Simulation summary

PBE0-D3(BJ)//ωB97X-D3(BJ) predicts that the gas-phase dissociative ionization e⁻ + GeMe3(CH2Ph) → GeMe2(CH2Ph)⁺ + CH3 + 2 e⁻ (remark: not checked against measurements) has a thermochemical threshold at 0 K of 9.28 eV.

DFT-r2SCAN gives an O atom (bonded to 2 In and 2 Zn; 3.93 Å from the defect) at interstitial H (charge -1; as H on metal; nearest metals In at 1.8 Å, Zn at 1.9 Å, In at 2.5 Å, In at 2.8 Å and Zn at 2.8 Å) in amorphous ternary oxide containing indium and zinc in a mole ratio of 1 to 1 (remark: such values missed their lab check; a learned potential made the glass; usually not the lowest form at this charge) an electric quadrupole coupling constant C_Q of the O-17 nucleus of -1.56 MHz and an asymmetry parameter η of the electric field gradient tensor of 0.69.

LAK on r2SCAN geometries gives an O atom (bonded to 2 In, 1 Ga and 1 Zn; 2.50 Å from the defect) at an O vacancy holding one H (charge -1; as H on metal; the missing O was bonded to 3 In and 1 Zn; nearest metals In at 2.2 Å, In at 2.2 Å, Zn at 2.3 Å, In at 2.3 Å and Ga at 3.2 Å) in amorphous In-Ga-Zn oxide (In:Ga:Zn = 4:2:3) (remark: such values missed their lab check; a learned potential made the glass; it may ionize in a larger cell; metals trap two of the electrons, and in HSE06 such forms are almost never as stable as charge +1) an electric quadrupole coupling constant C_Q of the O-17 nucleus of -2.44 MHz.

scalar-relativistic LDA predicts that the helium–aluminum neutral-atom pair in isolation (lowest state found, referenced to the free atoms) (remark: not checked against measurements) has an interaction energy ΔE_int at 1.2 Å of 4.184 eV, an interaction energy ΔE_int at 1.3 Å of 2.838 eV, an interaction energy ΔE_int at 1.4 Å of 1.973 eV, an interaction energy ΔE_int at 1.5 Å of 1.399 eV, an interaction energy ΔE_int at 1.6 Å of 1.005 eV and an interaction energy ΔE_int at 1.8 Å of 0.520 eV.

CCSD(T)//ωB97X-D3(BJ) gives the gas-phase dissociative electron attachment e⁻ + AsH2(OH) → AsH2⁻ + OH (remark: not checked against measurements) a thermochemical threshold at 0 K of 2.05 eV.

ωB97M-V//ωB97X-D3(BJ) predicts that the gas-phase dissociation MoH⁺ → Mo⁺ + H (remark: not checked against measurements) has a ΔE_diss(0 K) of 1.79 eV.

DFT-PBEsol gives the band of the O-H stretch of hydrogen-bonded OH bonded to Si (the lower in wavenumber of 2 such; one mode per cell) at the reacting site after the step O-SiH3* + H2O → O-SiH2(OH)* + H2 (earlier: SiH3(NiPr2) binds at O-H and loses NiPr2 as HNiPr2) on Q³ α-cristobalite SiO2(101) surface (4.9 SiOH nm⁻²) (1.6 nm² supercell) (remark: not checked against measurements; the product may have lower forms; rough, from few k-points) an in-plane IR intensity per cell (x + y) of 1500 km/mol.

LAK on r2SCAN geometries predicts that the 96 O atoms in amorphous In-Ga-Zn-O (In:Ga:Zn = 5:1:3) (undefected host, quenched structure no. 2) (remark: such values missed their lab check; a learned potential made the glass) has an average magnitude of the ¹⁷O quadrupole coupling constant C_Q over all O atoms of 2.91 MHz, a mean absolute ¹⁷O quadrupolar coupling constant C_Q over the 31 sites coordinated by 3 metal atoms of 4.23 MHz, a mean absolute ¹⁷O quadrupolar coupling constant C_Q over the 61 sites coordinated by 4 metal atoms of 2.32 MHz and a mean absolute ¹⁷O quadrupolar coupling constant C_Q over the 4 sites coordinated by 5 metal atoms of 1.68 MHz.